{"compound": "Sc2Fe3Nd3O12", "space_group": "Ia-3d", "method": "r2SCAN+U", "enthalpy of formation [eV atom⁻¹]": -3.08}